First-principles data

We ran r2SCAN-D4//ωB97X-D3(BJ) on the gas-phase ion-pair formation e⁻ + AsH2(NHtBu) → AsH(NHtBu)⁺ + H⁻ + e⁻ (remark: not checked against measurements) and found that its thermochemical threshold energy at 0 K is 8.82 eV. When a surface Co atom (bonded to 7 Si, and to C of the adsorbate; 0.3 Å below the adsorbate-free surface's top heavy atom) beside reacted COS (split into CO (on Co) and S (on Co and Si)) on clean Si-Co-Si trilayer-terminated CoSi$_{2}$(111) (0.91 nm⁻² coverage) is calculated with RPBE ΔSCF on r2SCAN+rVV10 geometries (remark: its lab check passed, but had no case like this; other products may be lower), the core-level Co 2p3/2 binding-energy shift (relative to the substrate's own line) is 0.53 eV.